Within rev-vdW-DF2, Mo(110) with adsorbed CH2CHCHCH2 (remark: this method missed its lab check on binding energies) is found to have a Gibbs adsorption energy within the harmonic approximation at 200 °C and 10 Pa of -1.61 eV, a Gibbs adsorption energy within the harmonic approximation at 300 °C and 10 Pa of -1.31 eV and a Gibbs adsorption energy within the harmonic approximation at 400 °C and 10 Pa of -1.02 eV.